First-principles data

compound & symmetry & method & remark & result \\
\hline
CsRu(PO$_4$)$_2$ & P$\bar{3}$, No. 147 & HSE06 hybrid DFT & - & computed band gap 2.05 eV \\
Ca$_3$Rh$_4$Sb$_4$ & Immm, No. 71 & r2SCAN meta-GGA & - & resistivity times mean free path along worst axis 27.4 ×10⁻¹⁶ Ω m² \\
Ba$_4$Co$_6$F$_{19}$ & C2, No. 5 & r2SCAN+U & - & elastic constant (C11) 109 GPa; elastic constant (C12) 46.5 GPa; elastic constant (C13) 49.8 GPa; elastic constant (C22) 90.6 GPa; elastic constant (C23) 45.4 GPa; elastic constant (C33) 112 GPa \\
Sr$_3$Zn$_2$Al & Pnma, No. 62 & r2SCAN meta-GGA & - & mean Bader charge (Sr) 1.24 e; mean Bader charge (Zn) -1.58 e; mean Bader charge (Al) -0.56 e \\
Cs$_3$Li$_2$PbF$_9$ & P$\bar{3}$m1, No. 164 & HSE06 hybrid DFT & - & computed band gap 4.55 eV \\
Sc$_7$BiP$_5$ & Cmcm, No. 63 & r2SCAN meta-GGA & - & states at the Fermi level 0.30 per eV per atom \\
AgAu$_6$Zn$_2$ & P$\bar{6}$2m, No. 189 & r2SCAN meta-GGA & - & states at the Fermi level per eV per atom of its element (Ag 4d) 0.048; states at the Fermi level per eV per atom of its element (Au 5d) 0.065; states at the Fermi level per eV per atom of its element (Zn 3d) 0.004 \\
Co$_5$Rh & C2/m, No. 12 & r2SCAN meta-GGA & metallic, and in good metals electrons carry most of the heat & bulk over shear modulus 2.31; longitudinal sound speed 5.91 km/s; transverse sound speed 3.10 km/s; mean sound speed 3.47 km/s; Debye temperature 456 K; minimum lattice thermal conductivity 1.3 W/(m K) \\
CsNa$_2$Li$_4$B$_7$O$_{14}$ & P$\bar{1}$, No. 2 & r2SCAN shifted to the HSE06 gap & - & refractive index at long wavelengths 1.55; electronic permittivity 2.42; refractive index at 589 nm 1.57; birefringence at long wavelengths 0.021; birefringence at 589 nm 0.022; Abbe number 77 \\
Ba$_4$TiP$_4$ & P$\bar{4}$3n, No. 218 & r2SCAN+rVV10 & - & electron density of states mass 1.8 m_e; effective density of conduction states at 300 K 6.2e+19 per cm³; distance to the next conduction band 0.00 eV; hole mass 1.5 m_e; hole density of states mass 3.5 m_e; effective density of valence states at 300 K 1.6e+20 per cm³ \\
C$_7$H$_{10}$N$_2$O$_2$ & P$\bar{1}$, No. 2 & r2SCAN+rVV10 & - & mean Bader charge (C) 0.56 e; mean Bader charge (H) 0.12 e; mean Bader charge (O) -1.25 e; mean Bader charge (N) -1.33 e \\
C$_{19}$H$_{15}$BrO$_3$ & P$\bar{1}$, No. 2 & r2SCAN+rVV10 & - & electrons per atom (filled shells, C 2p) 2.7; band centre from the valence band top (filled shells, C 2p) -4.69 eV; electrons per atom (filled shells, H 1s) 0.7; band centre from the valence band top (filled shells, H 1s) -5.50 eV; electrons per atom (filled shells, O 2p) 4.4; band centre from the valence band top (filled shells, O 2p) -3.84 eV \\
La$_5$Ir$_3$Ga$_2$ & I2$_1$3, No. 199 & r2SCAN meta-GGA & - & unscreened plasma energy of free electrons 1.82 eV; lowest plasmon 12.25 eV; sunlight absorbed by an opaque piece 48 %; daylight through a 10 nm film 25 %; mean interband ε2 from 800 to 2500 nm 30 \\
Mg$_4$PtAg$_2$ & R$\bar{3}$m, No. 166 & r2SCAN meta-GGA & - & shear modulus 31.9 GPa; Young's modulus 82.8 GPa; Poisson ratio 0.30; density 6.35 g/cm³; hydrostatic bulk modulus 67.6 GPa; universal anisotropy index 0.07 \\
Bi6AmO12 & R-3 & r2SCAN meta-GGA & - & electron mass (in the ab plane) 1.8 m_e; electron mass (along c) 13 m_e \\
PdCuSb4 & P21/c & r2SCAN meta-GGA & - & mean Bader charge (Pd) -0.55 e; mean Bader charge (Cu) -0.13 e; mean Bader charge (Sb) 0.17 e \\
Ti$_5$NbRu$_4$ & P4/mmm, No. 123 & r2SCAN meta-GGA & - & field gradient Vzz (Nb) 0.75 ×10²¹ V/m²; field gradient's asymmetry (Nb) 0.00; quadrupole coupling size (Nb) 5.79 MHz; highest NQR line (Nb) 0.965 MHz \\
NiPd$_3$Si$_4$ & P2$_1$/m, No. 11 & r2SCAN meta-GGA & - & electrons per atom (filled shells, Ni 3d) 8.9; band centre from the Fermi level (filled shells, Ni 3d) -2.86 eV; electrons per atom (filled shells, Pd 4d) 9.2; band centre from the Fermi level (filled shells, Pd 4d) -4.71 eV; electrons per atom (filled shells, Si 3p) 2.8; band centre from the Fermi level (filled shells, Si 3p) -4.49 eV \\
Ac3RhSe2 & Immm & r2SCAN+rVV10 & - & volume 31.1 Å³ per atom \\
ordered BeGeAs$_{1.5}$P$_{0.5}$ & C2, No. 5 & r2SCAN meta-GGA & - & electron mass (at 8° from c) 0.31 m_e; electron mass (along b) 0.32 m_e; electron mass (at 8° from the normal to the bc plane) 0.65 m_e \\
V$_3$CrPt$_{12}$ & P4/mmm, No. 123 & r2SCAN meta-GGA & - & magnetisation 0.34 T; spin polarisation at Fermi level 55 % \\
K$_3$La$_2$AcSe$_6$ & C2/m, No. 12 & r2SCAN+rVV10 & - & electron mass (along b) 0.60 m_e; electron mass (at 6° from the normal to the bc plane) 0.61 m_e; electron mass (at 6° from c) 0.68 m_e \\
Sr$_2$Pt$_6$BSb & R$\bar{3}$m, No. 166 & r2SCAN meta-GGA & - & states at the Fermi level per eV per atom of its element (Sr 4d) 0.16; states at the Fermi level per eV per atom of its element (Pt 5d) 0.22; states at the Fermi level per eV per atom of its element (B 2p) 0.087; states at the Fermi level per eV per atom of its element (Sb 5s) 0.020; states at the Fermi level per eV per atom of its element (Sb 5p) 0.38 \\
Ba$_3$Zn$_2$In$_2$Sn$_4$ & P$\bar{3}$m1, No. 164 & r2SCAN meta-GGA & - & interband ε2 (0.5 eV) 6.6; interband ε2 (0.75 eV) 6.3; interband ε2 (1 eV) 13; interband ε2 (1.25 eV) 25; interband ε2 (1.5 eV) 26; interband ε2 (2 eV) 19 \\